| Compound | Space group | Case | Theory | Remark | Result |
|---|---|---|---|---|---|
| alpha-quartz SiO<sub>2</sub> | P3<sub>2</sub>21, No. 154 | point defect Si<sub>i</sub>, in its lowest form at each charge | DD-r2SCAN | a doubtful state; the supercell may bias an open shell's anisotropy; depends on the cell's size; not checked against measurements | sensitivity of the defect formation energy to biaxial tensile strain in the (001) plane, charge state +1, electron chemical potential at the VBM -175 meV/%; rate of change of the formation energy with uniaxial-stress tensile strain along [100], q = +1, Fermi energy at the valence band edge, lowest value over orientations -117 meV/%; max. dE_f/dε over orientations (uniaxial stress ∥ [100], tensile ε > 0, q = +1, E<sub>F</sub> = E<sub>VBM</sub>) -15 meV/% |
| wurtzite CdS | P6<sub>3</sub>mc, No. 186 | point defect Ru<sub>i</sub> | r2SCAN+rVV10 with HSE06 band edges | a lower state may be missing; less sure for a partly filled d or f shell | charge-state transition level (2+/+) referenced to the VBM 1.30 eV; charge-state transition level (2+/+) under the CBM 0.93 eV; charge-state transition level (+/0) referenced to the VBM 1.75 eV; charge-state transition level (+/0) under the CBM 0.48 eV |
| TiSi2 | Fddd | C54 structure, axes b < a < c, in tension along [010], other stresses relaxed | RPBE | the same calculation in r2SCAN missed its lab check | tensile σ<sub>ideal</sub> (first true-stress peak) 25.3 GPa |
| hydrogen interstitial defect in a-In-Zn-O, In/Zn = 1/2 | - | 156-atom sample no. 6 | HSE06 + transition-state theory with r2SCAN prefactors | a learned potential made the glass; the activation energy is too high, to judge by measurements | log10 diffusion coefficient (cm²/s) of the defect with charge +1 at T = 100 °C -17.5; log10 diffusion coefficient (cm²/s) of the defect with charge +1 at T = 200 °C -13.9; log10 diffusion coefficient (cm²/s) of the defect with charge +1 at T = 300 °C -11.6; log10 diffusion coefficient (cm²/s) of the defect with charge +1 at T = 400 °C -9.9 |
| antipolar Pbca phase of HfO<sub>2</sub> with Al substituted on 6.25% of the cation sites and 1.56% of the O sites vacant for charge compensation | - | clamped to the polar phase's (111) plane at +1% biaxial strain, in its own lowest orientation, one quasi-random Hf30Al2O63 cell | LDA | not checked against measurements | shortest edge length of the pseudo-cubic unit cell 4.967 Å; intermediate pseudocubic lattice parameter 4.992 Å; pseudocubic long-axis length 5.169 Å |
| [Mn(C<sub>2</sub>H<sub>3</sub>N<sub>3</sub>)(H<sub>2</sub>O)<sub>5</sub>]²⁺(aq) ⇌ [Mn(C<sub>2</sub>H<sub>2</sub>N<sub>3</sub>)(H<sub>2</sub>O)<sub>5</sub>]⁺(aq) + H⁺(aq) | - | ligand, in any protonation state: 1,2,4-triazole | ωB97M-V/SMD//B3LYP-D4 with no outer waters and a literature proton hydration energy | this method missed its lab check; the method's mean absolute error on like measurements is 4.1 log units | acid ionization constant (pK_a) at 25 °C 5.1; ΔG° of reaction at 25 °C 29.3 kJ mol⁻¹ |
| CH3O adsorbed on Ru(0001) precovered with 1.3 PhEt per nm² | - | 1.59 nm² cell, PhEt: ethylbenzene | r2SCAN+rVV10//rev-vdW-DF2 | the same calculation in rev-vdW-DF2 missed its lab check on clean surfaces; the clean surface's cell may differ in width | adsorption energy difference from the bare surface (positive if weaker) 0.19 eV |
| Ga diffusion along the Σ5 (210)[001] symmetric tilt grain boundary in fcc Al | - | - | r2SCAN | this method missed its lab check; may depend on the cell's width | E<sub>m</sub>^[1-20] (Ga interstitial/interstitialcy) 0.76 eV |
| SiI⁻ formation by electron attachment to gas-phase SiI<sub>2</sub> with loss of a neutral iodine atom | - | - | B2GP-PLYP-D3(BJ)//ωB97X-D3(BJ) | not checked against measurements | 0 K thermochemical threshold energy 1.40 eV |
| the gas-phase dissociation Mo(MeCp)(CO)(NO) → Mo(MeCp)(CO) + NO | - | - | ωB97M-V//ωB97X-D3(BJ) | not checked against measurements; far from the other functionals; a ground state's spin is unsure | bond cleavage energy at 0 K 3.02 eV |
| Zn(C<sub>2</sub>H<sub>4</sub>NO<sub>2</sub>)(H<sub>2</sub>O)<sub>4</sub>+ + C<sub>2</sub>H<sub>4</sub>NO<sub>2</sub>- = Zn(C<sub>2</sub>H<sub>4</sub>NO<sub>2</sub>)<sub>2</sub>(H<sub>2</sub>O)<sub>2</sub> + 2 H<sub>2</sub>O (in aqueous solution) | - | ligand, in any protonation state: glycinate | LC-ωPBE-D3(BJ)/SMD//B3LYP-D4 with no outer waters | the same calculation in ωB97M-V/SMD missed its lab check; the method's mean absolute error on like measurements is 8.8 log units | log10 K<sub>assoc</sub> at T = 25 °C 12.4 |
| h-BN | P6<sub>3</sub>/mmc, No. 194 | H<sub>i</sub>-V<sub>B</sub> associate, at the measured lattice, charge 0, spin 1, about C2v symmetry, nucleus: N with 3 B at 1.44 to 1.45 Å, 2.36 Å from the atom with the most spin, mean of 2 alike, the higher in isotropic coupling's size of 2 such | r2SCAN on HSE06 geometries | - | site spin magnetisation (Voronoi-cell integration) 0.051 electrons |
| breaking of the Si-O bond in a cluster model of SiO<sub>2</sub>, Si(OH)<sub>3</sub>-OSiH<sub>3</sub>, on reaction with F⁻ in the aqueous phase | - | 1 further explicit water, etchant at 1 mol/L, associative path | LC-ωPBE-D3(BJ)/SMD//B3LYP-D4 | this method missed its lab check; with so few waters the separated reactants lie too high, so the etchant seems too reactive | Gibbs energy of activation at 25 °C taken as the largest increase from the reactants or any preceding minimum 45.8 kJ mol⁻¹; log₁₀(k<sub>TST</sub>/s⁻¹) per bond (25 °C, [etchant] = 1 M) 4.8 |
| the aqueous cleavage of the Ga-As bond of Ga(OH)2(H2O)-AsH2 (a cluster model of GaAs) by OH⁻ | - | no further explicit waters, etchant at 1 mol/L, hydrolysis | r2SCAN-D4/SMD//B3LYP-D4 | this method missed its lab check; the metal has fewer neighbors than in many solids, so may react far more easily than its film; the metal may hold too few waters; with so few waters the separated reactants lie too high, so the etchant seems too reactive; ωB97M-V's barriers on metals are below measured ones | Gibbs energy of activation at 25 °C taken as the largest increase from the reactants or any preceding minimum 89.1 kJ mol⁻¹; log₁₀(k<sub>TST</sub>/s⁻¹) per bond (25 °C, [etchant] = 1 M) -2.8 |
| LaPd<sub>2</sub>Ge<sub>2</sub> | I4/mmm, No. 139 | r2SCAN structure | r2SCAN + Boltzmann transport with a constant relaxation time | this method missed its lab check on Hall coefficients for a constant mean free path | ordinary low-field Hall coefficient R<sub>H</sub> for B ∥ a at 295 K (negative for electrons) 2.04 ×10⁻¹⁰ m³/C; low-field ordinary Hall coeff. (295 K, B ∥ c, n-type negative) -2.17 ×10⁻¹⁰ m³/C; ordinary ⟨R<sub>H</sub>⟩ (295 K, B → 0, orientation average) 0.634 ×10⁻¹⁰ m³/C |
| bare TiN(100) | - | reaction [C5H4N]* + Ru(dmbd)(CO)3 → [C5H4N]Ru(dmbd)(CO)2* + CO (Ru(dmbd)(CO)3 = tricarbonyl(2,3-dimethylbutadiene)ruthenium) at a full inhibitor layer of pyridine (bound by pyridine → C5H4N* + ½ H2; 4.5 per nm²), 1.78 nm² cell | optB88-vdW//r2SCAN+rVV10 | not checked against measurements; a structure isn't fully relaxed; from a constrained structure, not a true saddle | E<sub>TS</sub> − E(separated reactants) 5.61 eV |
| gas-phase ion-pair formation e⁻ + SnH3(iPr) → SnH3⁻ + iPr⁺ + e⁻ | - | - | PBE0-D3(BJ)//ωB97X-D3(BJ) | not checked against measurements | 0 K thermochemical threshold energy 7.99 eV |
| HCl-adsorbed aminated monoclinic HfO<sub>2</sub>(001) (7.6 HCl/nm² on a surface with 3.8 bridging NH<sub>2</sub>/nm² and 3.8 bridging OH/nm²) | - | 1.05 nm² cell | r2SCAN+rVV10 | a rebuilt layer, which a real surface needn't reach; the starting surface has a lower form | mean Bader charge of added Cl bonded to 1 Hf -0.74 e; d(Cl-Hf), mean for added Cl bonded to 1 Hf 2.786 Å |
| gaseous CClI3⁻ | - | doublet, anion of: chlorotriiodomethane | ωB97X-D3(BJ) | - | lowest Hirshfeld spin population on a single I atom 0.09; highest I Hirshfeld spin population 0.43 |
| gaseous SeO3 | - | name: selenium trioxide | PBE0-D3(BJ)//ωB97X-D3(BJ) | not checked against measurements | IE_ad 12.37 eV; EA_vert 1.57 eV; anion vertical electron detachment energy (VEDE) 4.25 eV |
| polar orthorhombic Hf<sub>0.25</sub>Zr<sub>0.75</sub>O<sub>2</sub> (S.G. 29, Pca21), 1.56% O site vacancies, uncompensated | - | stress-free, one quasi-random Zr24Hf8O63 cell, uniform polarization reversal with the polar and spacer layers swapping roles | PBEsol | the same calculation in r2SCAN+rVV10 missed its lab check; real films switch at far lower fields | intrinsic coercive field from the maximum slope of the switching path, forward 13.3 MV/cm; intrinsic coercive field from the maximum slope of the switching path, backward 10.6 MV/cm |
| Al(CH<sub>3</sub>O)I<sub>2</sub> adspecies on the Al termination of Al<sub>3</sub>Ta(110) | - | - | r2SCAN+rVV10//rev-vdW-DF2 | the same calculation in rev-vdW-DF2 missed its lab check on binding energies | harmonic Gibbs free energy of adsorption at 10 Pa and 200 °C -1.79 eV; harmonic Gibbs free energy of adsorption at 10 Pa and 300 °C -1.50 eV; harmonic Gibbs free energy of adsorption at 10 Pa and 400 °C -1.21 eV |
| extra copper atom in porous organosilicate glass (SiCOH) with a 2:3 methyl-to-Si ratio | - | charge +2, Fermi level at mid-gap, mean over cells' lowest sites | HSE06 on r2SCAN geometries | not checked against measurements; the glass is a bond-switching model | solution energy referenced to the isolated Cu atom 1.61 eV |
| T-phase (P42/nmc) ZrO<sub>2</sub> (001) film with 6 layers of metal ions and vacuum on both sides | - | indexed on a 3.6 × 3.6 × 5.2 Å cell, at +3% biaxial strain, bare, held to its symmetry | one-shot HSE06 on r2SCAN+rVV10 orbitals and geometries | this method missed its lab check; keeps its phase only while its symmetry is held; the k-mesh can miss a band edge | average bulk-referenced IP of the two surfaces 8.41 eV |